First-principles data

| crystal | symmetry | case | functional | remark | result |
|---|---|---|---|---|---|
| monoclinic SSe2 | C2, monoclinic | +1% (010) biaxial strain | rVV10 | doubtful: it relaxed to a cell whose proportions differ from the given one's by over 8% | lowest optical phonon at the zone centre (negative if imaginary) 117.2 cm⁻¹ |
| GeSe | R-3m | on the lattice of GeTe | rVV10 | - | lowest optical phonon at the zone centre (negative if imaginary) 32.81 cm⁻¹ |
| orthorhombic CSi3 | Cmcm, orthorhombic | - | PBEsol | - | lowest optical phonon at the zone centre (negative if imaginary) 132.4 cm⁻¹ |
| Rb2BaPtO4 | I-4m2 | - | MACE-MPA-0 (machine-learned potential) | - | lowest optical phonon at the zone centre (negative if imaginary) -34.66 cm⁻¹ |
| Ca3AgIn2 | P4/mmm | - | PBEsol | - | lowest optical phonon at the zone centre (negative if imaginary) 61.96 cm⁻¹ |
| cubic PdSi2 | Fm-3m, cubic | - | r²SCAN | - | lowest optical phonon at the zone centre (negative if imaginary) 246.9 cm⁻¹ |
| trigonal MoNbP4Ta2 | P3m1, trigonal | - | PBEsol | - | lowest optical phonon at the zone centre (negative if imaginary) 113.5 cm⁻¹; resistivity from phonons at 300 K (in the basal plane) 26.81 μΩ cm; resistivity from phonons at 300 K (along c) 26.20 μΩ cm; electron-phonon coupling constant λ 0.204; electrons' mean free path at 300 K 10.78 nm |
| monoclinic CaMg3Se4 | Cm, monoclinic | - | r²SCAN | - | lowest optical phonon at the zone centre (negative if imaginary) 43.94 cm⁻¹; mean electronic relative permittivity 4.140; long-wavelength refractive index (mean over directions) 2.035 |
| rhombohedral Cd3Hg2Te5 | R3m, rhombohedral | - | Stillinger-Weber (force field) | - | lowest optical phonon at the zone centre (negative if imaginary) 24.79 cm⁻¹ |
| trigonal Al2GaN4Sc | P3m1, trigonal | - | PET-OMat-S (machine-learned potential) | - | lowest optical phonon at the zone centre (negative if imaginary) 115.2 cm⁻¹; mean lattice thermal conductivity at 300 K 68.01 W/(m K); lattice thermal conductivity across the c axis at 300 K 85.87 W/(m K); lattice thermal conductivity along the c axis at 300 K 32.28 W/(m K); mean lattice thermal conductivity at 300 K with a single isotope of each element 69.48 W/(m K) |
| monoclinic AgCu3Ir | Cm, monoclinic | ε_biax = +3.6% in the (001) plane, all other strains zero | PET-OMAD-S (machine-learned potential) | - | lowest optical phonon at the zone centre (negative if imaginary) 51.55 cm⁻¹ |
| trigonal SSe2Sr3 | P-3m1, trigonal | - | optB86b-vdW | - | lowest optical phonon at the zone centre (negative if imaginary) 81.41 cm⁻¹ |